Calculated properties

| compound | space group | case | method | result |
|---|---|---|---|---|
| lead(II) selenide | - | (110) surface slab, thickness ~13 Å, Cd replacing the outermost Pb atoms | rev-vdW-DF2 | mean distance to the closest neighbouring atom 2.820 angstrom; thickness between the outermost atoms 10.87 angstrom; distance from a substituted site to the nearest host atom in the film 2.642 angstrom |
| lithium bismuthate | R-3c | (11-20)-oriented surface, slab thickness = 10.9 Å | PBE | mean distance to the closest neighbouring atom 1.972 angstrom; extent of the slab's atomic coordinates along the surface normal 10.33 angstrom; min. internuclear distance 1.883 angstrom |
| Fe5PtNi4 | Pmmm | (110)-oriented surface, slab thickness = 6.3 Å | PBE | mean distance to the closest neighbouring atom 2.493 angstrom; extent of the slab's atomic coordinates along the surface normal 4.380 angstrom; min. internuclear distance 2.477 angstrom |
| SrCd2As2 | P-3m1 | (10-11) surface, 10.2 Å film | PBEsol | mean distance to the closest neighbouring atom 2.752 angstrom; extent of the slab's atomic coordinates along the surface normal 7.851 angstrom; min. internuclear distance 2.629 angstrom |
| W6C5 | C2/m | (110)-oriented surface, slab thickness = 8.7 Å | PBEsol | mean distance to the closest neighbouring atom 2.022 angstrom; extent of the slab's atomic coordinates along the surface normal 7.596 angstrom; min. internuclear distance 1.955 angstrom |
| delafossite PdCoO2 | R-3m | (11-20)-oriented surface, slab thickness = 5.6 Å | PBEsol | mean distance to the closest neighbouring atom 1.871 angstrom; extent of the slab's atomic coordinates along the surface normal 4.230 angstrom; min. internuclear distance 1.804 angstrom |
| WSSe | R3m | sheet, 1 layer | PBE+D3(BJ) | mean distance to the closest neighbouring atom 2.455 angstrom; thickness between the outermost atoms 3.264 angstrom; length of lattice vector a 3.220 angstrom |
| titanium orthosilicate | Imm2 | (110)-oriented surface, slab thickness = 14.6 Å | PBEsol | mean distance to the closest neighbouring atom 1.658 angstrom; extent of the slab's atomic coordinates along the surface normal 14.27 angstrom; min. internuclear distance 1.544 angstrom |